DFT results

We ran HSE06 + spin-orbit coupling on ordered Sb2Se1.5S1.5 (Pmc21) and found that its undoped carriers of each sign (900 K) is 3.3e+16 per cm³.